| crystal | system | theory | remark | result |
|---|---|---|---|---|
| gaseous iPrNH2 | name: isopropylamine | r²SCAN-D4//ωB97X-D3(BJ) | - | ionization energy (adiabatic) 8.37 eV |
| gaseous C3H3N2 (SMILES C1=C[N]N=C1) | - | ωB97M-V//ωB97X-D3(BJ) | not checked against measurements | ionization energy (adiabatic) 9.49 eV |
| gaseous WClBr2 | name: dibromochlorotungsten | PBE0-D3(BJ)//ωB97X-D3(BJ) | not checked against measurements; a ground state's spin is unsure | ionization energy (adiabatic) 8.03 eV |
| gaseous CdMe2 | name: dimethylcadmium | r²SCAN-D4//ωB97X-D3(BJ) | not checked against measurements | ionization energy (adiabatic) 8.27 eV |
| gaseous AlHCl | name: chlorohydridoaluminium | CCSD(T)//ωB97X-D3(BJ) | - | ionization energy (adiabatic) 7.42 eV |
| gaseous SCl3 | name: sulfur trichloride | r²SCAN-D4//ωB97X-D3(BJ) | - | ionization energy (adiabatic) 8.16 eV |
| gaseous CH3CH2NHCH2 | - | ωB97M-V//ωB97X-D3(BJ) | not checked against measurements | ionization energy (adiabatic) 5.69 eV |
| gaseous SiBr2I2 | name: dibromodiiodosilane | CCSD(T)//ωB97X-D3(BJ) | not checked against measurements | first adiabatic ionization energy (cation relaxes to a rearranged structure) 9.36 eV; vertical electron affinity (VEA) 0.44 eV; adiabatic electron affinity (EA_a) 1.58 eV; vertical detachment energy of the anion 2.63 eV |
| gaseous MoO2Cl(OEt) | name: chloro(ethoxo)dioxomolybdenum | ωB97M-V//ωB97X-D3(BJ) | not checked against measurements; the ion is at best metastable | ionization energy (adiabatic) 10.43 eV |
| gaseous Hf(EtCp) | name: (ethylcyclopentadienyl)hafnium | ωB97M-V//ωB97X-D3(BJ) | not checked against measurements; a ground state's spin is unsure; spin-contaminated | ionization energy (adiabatic) 5.83 eV |
| gaseous Ru(CO)3(CNMe) | name: tricarbonyl(methyl isocyanide)ruthenium | ωB97M-V//ωB97X-D3(BJ) | not checked against measurements; far from the other functionals | ionization energy (adiabatic) 6.34 eV |
| gaseous Rh(OH) | name: hydroxorhodium | r²SCAN-D4//ωB97X-D3(BJ) | not checked against measurements; a ground state's spin is unsure | ionization energy (adiabatic) 8.22 eV; adiabatic electron affinity (EA_a) 1.13 eV |